First-principles data

formula  space group  system  functional  result
GaZn3O4  I-42m  Co_Ga defect, 1 in 4  r2SCAN+rVV10  N(E) within ~0.4 eV of E_F 0.116 states/eV per atom; near-E_F spin polarization -27.91 %; net spin magnetization integrated over the cell 2.904 μ_B; max. atomic spin moment m_s 2.473 μ_B
Ta2Nb4CN5  P-6m2  Sb substituting for N (site 1 of 3), 1 in 20  HSE06  N(E) within ~0.4 eV of E_F 0.219 states/eV per atom
Ag4CuNiIr  Cm  -  HISS  N(E) within ~0.4 eV of E_F 0.350 states/eV per atom; enthalpy of mixing ΔH_mix from the Cm end members IrNiCu5 and IrNiAg5 41.27 meV per atom
ZnPt2Sc  P63/mmc  Sc_i× defect, 32-atom cell  optB88-vdW  N(E) within ~0.4 eV of E_F 0.411 states/eV per atom
Ti2WCuAl8  Amm2  Ga substituting for Al (next to 8 Al, 1 Cu, 2 Ti and 1 W), 1 in 24  SOGGA11  N(E) within ~0.4 eV of E_F 0.438 states/eV per atom
Ir2Ca3B  C2/c  -  r2SCAN  N(E) within ~0.4 eV of E_F 0.437 states/eV per atom
Ni5AgSe8  I-4m2  Se_Ni× defect (4-fold site), 28-atom cell  HSE06  N(E) within ~0.4 eV of E_F 0.411 states/eV per atom
TiScN  Pnma  Vac_N× defect, 24-atom cell  PBEsol  N(E) within ~0.4 eV of E_F 0.854 states/eV per atom
Al3W  C2/m  Vac_Al× defect (site 1 of 6), 32-atom cell  r2SCAN  N(E) within ~0.4 eV of E_F 0.327 states/eV per atom
MoTi2C2Si  P-6m2  Ti_i× defect, 48-atom cell  r2SCAN  N(E) within ~0.4 eV of E_F 0.377 states/eV per atom
Sr2Pd5Au5  Pmmm  -  HSE06  N(E) within ~0.4 eV of E_F 0.251 states/eV per atom
Hf3Zr2Se6Te4  P3m1  Sn substituting for Zr (site 1 of 2), 1 in 6  PBEsol  N(E) within ~0.4 eV of E_F 0.229 states/eV per atom
GaBaP2O8  C2/m  Si_P defect, 1 in 6  HSE12s  N(E) within ~0.4 eV of E_F 0.483 states/eV per atom
pentacopper silicide  Cm  Vac_Cu× defect (site 1 of 5), 36-atom cell  r2SCAN+D3(BJ)  N(E) within ~0.4 eV of E_F 0.286 states/eV per atom
Mn3Ge  P63/mmc  Ag_Ge defect, 25% Ag  PBEsol  N(E) within ~0.4 eV of E_F 1.277 states/eV per atom; near-E_F spin polarization 41.75 %; net spin magnetization integrated over the cell 13.39 μ_B; max. atomic spin moment m_s 1.456 μ_B
AgCd3Pt  Cm  -  HSE06  N(E) within ~0.4 eV of E_F 0.242 states/eV per atom; enthalpy of mixing ΔH_mix from the I4/m end members PtAg4 and PtCd4 -62.34 meV per atom